First-principles data

r2SCAN+rVV10 run on clean (0001) facet of Ru, (1-ethyl-1,4-cyclohexadiene)(ethylbenzene)ruthenium adsorbed on a full inhibitor layer of trimethoxy(propyl)silane (bound by Si(nPr)(OMe)3 → SiC6H15O3* + ½ H2; 1.9 per nm²), less one molecule per cell,, in-plane cell area 1.57 nm² (remark: not checked against measurements) finished: molecular adsorption energy (negative if bound) = -1.82 eV
rev-vdW-DF2 on r2SCAN+rVV10 geometries run on a-Al2O3, reaction Al-O + HF → Al-F + H-O of one molecule with one Al-O bond, one site picked for a low-lying product, d(Al–O) = 1.68 Å, ∠Al–O–Al = 125°, attacked Al bound to 4 O, leaving O to 2 Al (remark: the same calculation in r2SCAN+rVV10 missed its lab check on reaction energies; a learned potential made the glass; other bonds change too; the search is unsure in glasses with a metal; the molecule falls apart with no barrier; the attacked bond doesn't fully break) finished: ΔE_rxn (vs. free molecule + empty glass, negative = favourable) = -1.37 eV
HSE run on interstitial O in amorphous In-Ga-Zn-O with an In:Ga:Zn atomic ratio of 10:1:1, site where it relaxes to a peroxide ion in the 0 charge state, with one O coordinated to In at 2.09 and 2.24 Å and the other to Zn at 2.06 Å and In at 2.14 Å (remark: a learned potential made the glass; not checked against measurements, and a related check on crystals missed; one site in one model) finished: (2-/0) level relative to the valence band maximum = 1.41 eV
r2SCAN+rVV10//rev-vdW-DF2 run on loss of one H atom from adsorbed CH3CHC to the surface, forming CH2CHC* and H*, on Si-terminated Mo3Si(110) (remark: the same calculation in rev-vdW-DF2 missed its lab check) finished: energy barrier for the surface reaction from the adsorbed initial state = 1.14 eV
transition-state theory with Eckart tunneling on ωB97M-V//ωB97X-D3(BJ) run on protonolysis reaction SnCl4(g) + HI(g) → SnCl3I(g) + HCl(g) (remark: this method missed its lab check on rates) finished: log10 rate constant (cm3 molecule-1 s-1, 100 °C, high-P limit) = -24.4, log10 rate constant (cm3 molecule-1 s-1, 200 °C, high-P limit) = -21.9, log10 rate constant (cm3 molecule-1 s-1, 300 °C, high-P limit) = -20.3, log10 rate constant (cm3 molecule-1 s-1, 400 °C, high-P limit) = -19.1
r2SCAN+rVV10 run on clean (111) facet of Cu, reaction Hf(NMe2)4 → C8H23HfN4* + H* (by C-H scission; Hf(NMe2)4 = tetrakis(dimethylamido)hafnium) at a full inhibitor layer of HCOOH (bound by HCOOH → CHO2* + ½ H2; 6.7 per nm²), in-plane cell area 1.48 nm² (remark: an unconfirmed saddle; the inhibitors move aside, over an unknown barrier) finished: interatomic distance between the reacting carbon and hydrogen atoms at the transition state = 1.44 Å, interatomic distance between the reacting hydrogen and copper atoms at the transition state = 1.81 Å, interatomic distance between the reacting carbon and copper atoms at the transition state = 3.25 Å
rev-vdW-DF2//r2SCAN+rVV10 run on Si0.5Ge0.5(100)-(2×1), with one H on each dimer atom, reaction GeH4 → GeH3* + H* (opening one of the surface's Si-Ge bonds), 1.22 nm² cell (remark: not checked against measurements; one random arrangement of the alloy) finished: final-state energy with products adsorbed, relative to reactants at infinite separation = -0.35 eV
HSE06 on r2SCAN geometries run on amorphous InGaZnO_x (In/Ga/Zn molar ratio 1/3/2), O atom (bonded to 2 Ga and 1 Zn at 1.85 to 2.04 Å) (the higher in coupling of 2 such), quenched sample no. 7, free of defects (remark: such values missed their lab check; a learned potential made the glass) finished: ¹⁷O quadrupolar coupling constant C_Q = 4.38 MHz